We ran r²SCAN+rVV10 on a surface O atom (bonded to Si, and to Hf of the adsorbate; 0.3 Å below the adsorbate-free surface's top heavy atom) beside the adsorbed product of the step O-Hf(NEtMe)3* + tBuOH → O-Hf(NEtMe)2(OtBu)* + HNEtMe (earlier: Hf(NEtMe)4 binds at O-H and loses NEtMe as HNEtMe) on α-cristobalite SiO2(101) with 4.9 single silanols per nm² (coverage 0.61 per nm²) (remark: the product may have lower forms) and found that its bond length O-Si is 1.59 Å and its bond length O-Hf (to the adsorbate) is 1.98 Å.